NbAs in I41md, free-standing 2.95 nm thick (001) film, 20 atomic layers, unlike faces with the top one Nb-terminated, with 8.3 H atoms/nm² adsorbed in an ordered layer on the top face, 300 K, current along the less conductive in-plane <100> axis; RPBE on rescaled r2SCAN geometries (remark: not checked against measurements; functionals differ widely on its moments); width-normalized ballistic conductance at ΔEF = -0.2 eV: 11.0 G₀/nm; width-normalized ballistic conductance at ΔEF = -0.1 eV: 9.56 G₀/nm; width-normalized ballistic conductance at ΔEF = +0.1 eV: 4.57 G₀/nm; width-normalized ballistic conductance at ΔEF = +0.2 eV: 4.47 G₀/nm
gas-phase TS for protolytic formation of MoO(OH)4 from MoO(OH)3Cl and H2O with release of HCl, via the spin-singlet route; ωB97X-D3(BJ); H···Cl separation in the nascent bond: 1.40 Å; Mayer's bond order for the nascent hydrogen-chlorine bond: 0.72
amorphous In-Zn oxide (In:Zn = 2:1), O atom (bonded to 3 In and 1 Zn; 3.61 Å from the defect) at an O vacancy with one H 2.5 Å away (charge -1; as H on metal; the missing O was bonded to 4 In; the metals nearest to the vacant site are In at 1.6 Å, In at 1.9 Å, In at 2.4 Å, In at 2.6 Å and Zn at 3.6 Å); r2SCAN meta-GGA (remark: not checked against measurements; a learned potential made the glass; it may ionize in a larger cell; metals trap two of the electrons, and in HSE06 such forms are almost never as stable as charge +1; without the cell's charged background, about 0.2 eV higher per unit of positive charge; with the core hole its sign may differ); initial-state ΔBE(O 1s) vs. the O mean in the defect-free film: 0.05 eV; O 1s binding energy shift in the initial-state approximation, relative to the same atom without the defect: -0.07 eV
a-InGaZnO4, reaction In-O + H2 → In-H + H-O of one molecule with one In-O bond, at one representative 2.19 Å In–O bond, attacked In coordinated by 6 O, leaving O by 4 In at 108°, 112° and 139° to that bond; PBE0-D3(BJ) on r2SCAN+rVV10 geometries (remark: not checked against measurements; a learned potential made the glass; the search is unsure in glasses with a metal); relative energy ΔE of the reactant complex (free gas + empty glass = 0): 0.66 eV
amorphous In-Ga-Zn oxide (In:Ga:Zn = 1:1:2), Zn atom (with a share of the trapped electrons; neighbours O at 1.90, 2.02 and 2.09 Å; nearest metal Ga at 2.46 Å; 1.81 Å from the defect) at an O vacancy with one H 2.1 Å away (charge -1; as H on metal; the missing O was bonded to 1 Ga and 3 Zn; the metals nearest to the vacant site are Ga at 1.5 Å, Zn at 1.7 Å, Zn at 1.8 Å, Zn at 2.0 Å and Zn at 3.3 Å); HSE06 on r2SCAN geometries (remark: such values missed their lab check; a learned potential made the glass; it may ionize in a larger cell; metals trap two of the electrons, and in HSE06 such forms are almost never as stable as charge +1; the sign means little, as η is near 1); zinc-67 quadrupolar coupling C_Q: -21.9 MHz; asymmetry ηQ of the quadrupole coupling tensor: 0.92
Co in P63/mmc, (0001) cleavage through a layer of substitutional Hf on Co sites, Hf coverage 4.78 atoms nm⁻² or 1 per 4 primitive 1×1 cells, no net cell charge, cleavage through a 1.98 Å interlayer gap, Hf on the relaxed free surface after separation; GGA-PBEsol; QTAIM atomic charge q(Hf): 1.21 e; minimum Hf-Co distance: 2.522 Å; z(Hf) − z(topmost host atom): 0.57 Å; μ(Hf): 0.44 Bohr magnetons
H-terminated Si(111), reaction SnCl2(g) + H* → SnHCl2* (insertion in a surface bond) at a surface Si atom, A_cell = 1.15 nm²; RPBE//r2SCAN+rVV10 (remark: not checked against measurements); initial-state adsorption energy ΔE_ads (negative if energetically favourable): 0.06 eV; relative energy of the product (non-interacting reactants taken as zero): 0.39 eV
H2O2(ad) → 2 OH(ad) on Mo(110) (CO precoverage: 12.5 nm⁻²), slab cell with a surface area of 1.12 nm²; r2SCAN+rVV10//rev-vdW-DF2 (remark: not checked against measurements); reaction energy relative to isolated adsorbed species, without coadsorbate interactions: -5.40 eV
ordered Hf0.5Zr0.5O2 in Pc, nearest-neighbor V_O–Y_Zr pair, O site, 1 Hf + 2 Zr neighbours at a mean 2.11 Å, net moment 1 μB at charge +2 and 0 μB at charge +1; r2SCAN meta-GGA (remark: one charge would lose its carrier to a band; the host also self-traps holes; such energies were too low in their lab check); vertical photoionization energy for hole emission from charge state +2: 0.91 eV
cubic Y2O3, nearest-neighbor Hf_Y–Al_Y pair, charge 0, spin 1/2, on the Y site with 6 O at a mean 2.28 Å and the Y site with 6 O at a mean 2.28 Å, about C1 symmetry, nucleus: Y with 6 O at 2.30 to 2.36 Å, 3.77 Å from the atom with the most spin; PBEsol on HSE06 geometries (remark: hardly checked against measurements for such a metal; the orbital term is left out, and may be large; the isotropic part lacks core polarization); isotropic part of the ⁸⁹Y hyperfine tensor: -34.9 MHz; anisotropic ⁸⁹Y hyperfine parameter b (A∥ = a + 2b): -2.93 MHz
N dangling bond (backed by three Si) with added F near the interface of Si3N4 on Si(111), 5.1 Å into the a-Si3N4 from interface 1; HISS (remark: one site in one model; the site was built around H, so may be tight; a lower structure may be missing; not checked against measurements); passivation energy relative to F2 molecules (negative if exothermic) with the Fermi level at Si midgap: 0.60 eV; energy change on passivation by HF, giving off 1/2 H2, with the Fermi level at the centre of the silicon band gap (negative if energy is released): 3.64 eV
the gas-phase ligand exchange ReF6 + SiH(CH3)3 → ReHF5 + SiF(CH3)3; transition-state theory with Eckart tunneling on r2SCAN-D4//ωB97X-D3(BJ) (remark: not checked against measurements; part of the path wasn't followed, so the barrier may be higher; strong spin-orbit coupling is left out); log₁₀[k∞(100 °C)/(cm³ molec⁻¹ s⁻¹)]: -19.8; log₁₀[k∞(200 °C)/(cm³ molec⁻¹ s⁻¹)]: -18.7; log₁₀[k∞(300 °C)/(cm³ molec⁻¹ s⁻¹)]: -18.0; log₁₀[k∞(400 °C)/(cm³ molec⁻¹ s⁻¹)]: -17.5
H-containing amorphous SiOCN (11 at.% H, simulated as Si40O40N18C10H14), reaction Si-C + H2S → Si-SH + H-C of one molecule with one Si-C bond, at one 2.03 Å bond picked for a low transition state, with the attacked Si bonded to 1 O, 1 N and 2 C, and the leaving C to 4 Si at angles of 99°, 115° and 116° to the bond, with the molecule beside it, before it reacts; r2SCAN+rVV10 (remark: the glass is a bond-switching model); Si···C separation of the attacked centre and the leaving atom: 2.02 Å; Si–S distance (attacked atom to the molecule's S): 4.05 Å; internuclear distance r from the transferred H to the S of the attacking molecule: 1.34 Å; distance between the leaving C and the transferred H: 3.70 Å
α-Al2O3 in R-3c, nearest-neighbor Hf_Al–Hf_Al pair, charge -1, spin 1/2, about Ci symmetry, nucleus: Al with 6 O at 1.83 to 1.99 Å, 3.23 Å from the atom with the most spin, mean of 2 alike; HSE06 hybrid DFT (remark: the isotropic part lacks core polarization); smallest-magnitude principal component of A(²⁷Al): 19.6 MHz; principal ²⁷Al hyperfine coupling of second-largest magnitude: 19.9 MHz; largest-magnitude principal component of A(²⁷Al): 21.1 MHz
amorphous In-Ga oxide (In:Ga = 2:1), In atom (with a share of the trapped electrons; neighbours O at 2.09, 2.13, 2.24 and 2.31 Å; nearest metal Ga at 2.95 Å; 2.21 Å from the defect) at an O vacancy holding one H (charge -1; as H on metal; the missing O was bonded to 4 In; nearest metals In at 2.1 Å, In at 2.2 Å, In at 2.3 Å, In at 2.4 Å and Ga at 2.7 Å); r2SCAN ΔSCF (remark: not checked against measurements; a learned potential made the glass; it may ionize in a larger cell; metals trap two of the electrons, and in HSE06 such forms are almost never as stable as charge +1; without the cell's charged background, about 0.2 eV higher per unit of positive charge); In 3d binding energy relative to the average for indium in the defect-free film: -0.73 eV
H loss from cyclo[CCH2CH2CCHCH2CHCH]* to the surface, giving cyclo[CCCH2CH2CCHCH2CH]* + H*, on Ir(100); harmonic transition-state theory on RPBE//rev-vdW-DF2; log10 of the rate constant of the forward reaction in s⁻¹ at 200 °C: 11.9; log10 of the rate constant of the forward reaction in s⁻¹ at 300 °C: 12.2; log10 of the rate constant of the forward reaction in s⁻¹ at 400 °C: 12.3; log10 of the reverse rate constant in s⁻¹ at 300 °C, per site at unit coverages: 7.3
Al2O3 (amorphous) on Ga2O3(-201) (β phase), Al atom (bonded to 4 O at 1.75 to 1.87 Å; 2.4 Å from the defect's centre; 0.1 Å into the amorphous Al2O3 from the interface) at an O vacancy with added H (charge +3; 1.6 Å into the amorphous Al2O3 from the interface) in a stack; PBEsol ΔSCF on HSE06 geometries (remark: atoms' shifts narrowly missed their lab check; one small model of the interface; the glass has partly ordered; includes a wider rearrangement of the stack; atoms move off their sites; the passivant doesn't stay bonded at the defect; the frozen core made Al's shifts 12% off in test molecules); Al 2p XPS peak shift toward higher binding energy from the average position inside the amorphous Al2O3 before the defect is introduced: 0.78 eV; initial-state (IS) core-level shift ΔEIS of Al 2p, with the mean binding energy inside the defect-free amorphous Al2O3 taken as zero: 0.93 eV; Al 2p CLS, screening part (ref. mean line inside defect-free a-Al2O3): -0.15 eV
ScAl in Pm-3m, vacancy-mediated migration of calcium, starting from Ca_Al + V_Al, lowest-energy pair with Ca moved to the Sc site; optB86b-vdW on r2SCAN geometries (remark: not checked against measurements; the whole cell distorts, so it may depend on the cell's size; an upper bound; activation energies built on it missed their lab check); 3D migration barrier: 2.82 eV; energy of the highest solute–vacancy exchange transition state above the lowest-energy solute–vacancy pair: 0.64 eV
bilayer of MoSiGeN4 (N-Si-N-Mo-N-Ge-N from the bottom) on WSi2N4 sliding from AbBcBbA BcCaCcB to AbBcBbA CaAbAaC stacking, stacking written from the bottom layer up, anion sites capitalized, lattice mismatch fully accommodated by strain; optB86b-vdW (remark: not checked against measurements; this method probably binds layers somewhat too strongly); interlayer binding energy (in AbBcBbA BcCaCcB stacking): 27.13 meV/Å²; sliding barrier (out of AbBcBbA BcCaCcB stacking): 12.59 meV per unit cell; sliding barrier per area (out of AbBcBbA BcCaCcB stacking): 1.694 meV/Å²; sliding barrier (out of AbBcBbA CaAbAaC stacking): 12.49 meV per unit cell
the reaction W(cyclo[CCHCHCHCHCH])* → W* + cyclo[CCHCHCHCHCH]* on Si-terminated tetragonal WSi2(112) precovered with 14.5 Si per nm², 1.24 nm² cell; r2SCAN+rVV10//rev-vdW-DF2 (remark: the same calculation in rev-vdW-DF2 missed its lab check on clean surfaces' barriers; the surface itself rearranges; the layer rearranges into a higher form than its reference, and a lower one may exist; the search may have missed a lower arrangement of the layer); activation energy from the adsorbed reactant: 0.73 eV
aqueous oxidation of the Si-P bond of SiH2(OH)-PH2 (a cluster model of phosphorus-doped silicon) by H2O2 with HF, 3 additional explicit solvent waters, etchant standard state 1 mol/L, etchant pieces together from the start, non-lowest alternative, multistep oxidation; ωB97M-V/C-PCM//B3LYP-D4 (remark: this method missed its lab check); Gibbs free energy barrier at 25 °C (largest rise from the reactants or any preceding minimum): 107.2 kJ/mol
the reaction Ru(C6H6)(chd)(g) + Al(CH3)3(g) → RuAl(s) + 37/18 C6H6(g) + 8/3 CH4(g), chd: 1,3-cyclohexadiene; optB88-vdW//rev-vdW-DF2 (remark: this method missed its lab check, putting depositions too far uphill); ΔEel for the reaction: -3.95 eV; reaction free energy at 200 °C with each gas at 1 bar: -5.39 eV; reaction free energy at 300 °C with each gas at 1 bar: -5.68 eV; reaction free energy at 400 °C with each gas at 1 bar: -5.97 eV
amorphous SiO2 with 4.1 OH/nm², band of the symmetric Si-O stretch of O bonded to C and Si (mixed with the symmetric Si-O stretch of O bonded to two Si; one mode per cell) at the reacting site after the step O-H* + SiPh(OMe)3 → O-SiPh(OMe)2* + MeOH, 1.5 nm² per periodic cell; GGA-PBEsol (remark: one small patch, and a learned potential made the glass; the product may have lower forms); average length of the bonds undergoing the stretching vibration: 1.660 Å
4H-SiC, nearest-neighbor F_i–Be_Si pair, 4H polytype, charge 0, spin 1/2, on the hexagonal site of Si, about Cs symmetry, nucleus: C with 4 Si at 1.88 to 1.89 Å, 2.84 Å from the atom with the most spin; HSE06 hybrid DFT; A_iso(¹³C): 22.9 MHz; dipolar ¹³C hyperfine coupling constant T (A∥ = a_iso + 2T): 5.94 MHz; spin density integrated over the atom's Voronoi cell: 0.055 electrons; s-projected spin magnetization within the atom's PAW sphere: 0.004 electrons; p contribution to the site's PAW-sphere spin magnetisation: 0.031 electrons